Calculated properties

## NbRhCo<sub>2</sub> [#123], neutral antisite Nb on the Rh sublattice (NbRh), calculated in a cell of 32 atoms
SOGGA results
density of states within about 0.4 eV of the Fermi level: 0.978 states/eV per atom

## VMoIr<sub>6</sub> [#187], neutral antisite Mo on the Ir sublattice (Mo<sub>Ir</sub>) (site 2 of 2), calculated in a cell of 24 atoms
r2SCAN+SOC results
density of states within about 0.4 eV of the Fermi level: 0.557 states/eV per atom

## Ba<sub>2</sub>Ga<sub>3</sub>Sn<sub>5</sub> [#21], Pb dopant on a Sn site (PbSn) (site 1 of 4), 1 out of 15
optB88-vdW results
density of states within about 0.4 eV of the Fermi level: 0.429 states/eV per atom

## antiperovskite Co<sub>4</sub>N, Mg dopant on a Co site (MgCo) (12-fold site), 6.25% Mg-doped
r²SCAN results
density of states within about 0.4 eV of the Fermi level: 0.763 states/eV per atom
spin polarisation near the Fermi level: -73.04 %
net spin moment of the cell: 24.27 μB
largest spin moment on one atom: 2.094 μB

## Mn<sub>4</sub>AuC<sub>2</sub>As [#187], Fe dopant on a Mn site (FeMn) (site 1 of 2), 1 out of 16
HSE03 results
density of states within about 0.4 eV of the Fermi level: 0.376 states/eV per atom
spin polarisation near the Fermi level: -15.22 %
net spin moment of the cell: 46.31 μB
largest spin moment on one atom: 3.171 μB

## AgCuO2 [P63/mmc]
r2SCAN+D3(BJ)-ATM results
density of states within about 0.4 eV of the Fermi level: 0.208 states/eV per atom
spin polarisation near the Fermi level: 43.32 %
largest spin moment on one atom: 0.979 μB

## MoNiB<sub>2</sub> [#11], neutral H in an interstitial position (H<sub>i</sub>), calculated in a cell of 32 atoms
PBEsol results
density of states within about 0.4 eV of the Fermi level: 0.281 states/eV per atom

## MgTi4InC2 [P-6m2], neutral In-on-Mg antisite, 32-atom cell
PBEsol results
density of states within about 0.4 eV of the Fermi level: 0.568 states/eV per atom

## Nb [#229], substitutional As (AsNb), 6.25% As-doped
HSE06 results
density of states within about 0.4 eV of the Fermi level: 0.931 states/eV per atom

## ZrTi<sub>2</sub>N [#65], neutral Ti vacancy (VTi), calculated in a cell of 36 atoms
LDA results
density of states within about 0.4 eV of the Fermi level: 0.763 states/eV per atom

## Fe<sub>4</sub>Ir<sub>7</sub>Ni [#164], Zn dopant on a Fe site (ZnFe) (site 2 of 2), 6.25% Zn-doped
r²SCAN results
density of states within about 0.4 eV of the Fermi level: 0.901 states/eV per atom
spin polarisation near the Fermi level: -15.71 %
net spin moment of the cell: 53.61 μB
largest spin moment on one atom: 3.191 μB

## Ni2Fe2Co2Pd [Pm]
r²SCAN results
density of states within about 0.4 eV of the Fermi level: 0.891 states/eV per atom
spin polarisation near the Fermi level: -70.67 %
largest spin moment on one atom: 2.889 μB

## RuCuAl<sub>2</sub> [#225], Ge dopant on an Al site (GeAl), 1 out of 16
HSE06 results
density of states within about 0.4 eV of the Fermi level: 0.300 states/eV per atom

## AuBi2As [R3m]
SCAN results
density of states within about 0.4 eV of the Fermi level: 0.423 states/eV per atom

## NbW2Mo5 [I4/mmm], neutral Nb-on-W antisite, 32-atom cell
r2SCAN+D3(BJ) results
density of states within about 0.4 eV of the Fermi level: 0.454 states/eV per atom

## Zr8CN7 [P4/mmm], neutral O interstitial, 32-atom cell
BEEF-vdW results
density of states within about 0.4 eV of the Fermi level: 0.278 states/eV per atom

## Mn<sub>3</sub>ZnC<sub>2</sub> [#194]
r2SCAN+rVV10 results
density of states within about 0.4 eV of the Fermi level: 0.420 states/eV per atom
spin polarisation near the Fermi level: -27.22 %
largest spin moment on one atom: 2.714 μB

## Nb5Si3 [P63/mcm], Cu substituting for Si, 1 in 12
optPBE-vdW results
density of states within about 0.4 eV of the Fermi level: 0.675 states/eV per atom

## Mg<sub>2</sub>Cu<sub>3</sub>Zn [#194], Al dopant on a Zn site (AlZn), 1 out of 6
HSE06 results
density of states within about 0.4 eV of the Fermi level: 0.278 states/eV per atom

## Ta<sub>4</sub>TiC<sub>5</sub> [#166], P dopant on a C site (PC) (site 2 of 3), 1 out of 20
HSE06 results
density of states within about 0.4 eV of the Fermi level: 0.241 states/eV per atom

## IrIn<sub>6</sub> [#123]
HSE12s results
density of states within about 0.4 eV of the Fermi level: 0.398 states/eV per atom

## HfTi<sub>2</sub>Te<sub>6</sub> [#162]
r2SCAN+rVV10 results
density of states within about 0.4 eV of the Fermi level: 0.443 states/eV per atom

## Mg<sub>5</sub>Pd<sub>4</sub>Ni [#123], Pt dopant on a Pd site (PtPd) (next to 8 Mg, 1 Ni and 5 Pd), 1 out of 16
PBEsol results
density of states within about 0.4 eV of the Fermi level: 0.330 states/eV per atom

## Sc<sub>8</sub>Si<sub>3</sub>Te<sub>4</sub>Se [#166], Bi dopant on a Sc site (BiSc) (next to 3 Si and 3 Te), 1 out of 16
vdW-DF3-opt1 results
density of states within about 0.4 eV of the Fermi level: 0.359 states/eV per atom

## In<sub>4</sub>N<sub>2</sub>PAs [#156], Ge dopant on a P site (GeP), 1 out of 4
HISS results
density of states within about 0.4 eV of the Fermi level: 0.103 states/eV per atom

## Ta<sub>2</sub>Ni<sub>3</sub>Zn [#194], Mo dopant on a Ta site (MoTa), 1 out of 12
r²SCAN results
density of states within about 0.4 eV of the Fermi level: 1.033 states/eV per atom

## D022 TaAl<sub>3</sub>
LDA results
density of states within about 0.4 eV of the Fermi level: 0.190 states/eV per atom

## NiBiTe [#156], Sb dopant on a Bi site (SbBi), 1 out of 9
rev-vdW-DF2 results
density of states within about 0.4 eV of the Fermi level: 0.522 states/eV per atom

## YMnCrSi<sub>2</sub> [#119]
v2-sregTM results
density of states within about 0.4 eV of the Fermi level: 0.695 states/eV per atom
spin polarisation near the Fermi level: 15.16 %
largest spin moment on one atom: 2.585 μB

## Ga<sub>2</sub>Al<sub>4</sub>N<sub>3</sub>As<sub>3</sub> [#156], Se dopant on an As site (SeAs) (next to 1 Al and 3 Ga), 1 out of 9
HSE06 results
density of states within about 0.4 eV of the Fermi level: 0.090 states/eV per atom

## Mo<sub>4</sub>As<sub>3</sub>P [#6]
r²SCAN results
density of states within about 0.4 eV of the Fermi level: 0.591 states/eV per atom
shear modulus (Hill average): 95.09 GPa
Young's modulus (Hill average): 243.3 GPa
energy of mixing from MoAs and MoP in the Pnma structure: 8.229 meV/atom
Poisson's ratio (Hill average): 0.279
longitudinal speed of sound in a polycrystal: 6.085 km/s

## Pd<sub>2</sub>CuAl<sub>4</sub> [#123], Sn dopant on an Al site (SnAl), 1 out of 16
BEEF-vdW results
density of states within about 0.4 eV of the Fermi level: 0.288 states/eV per atom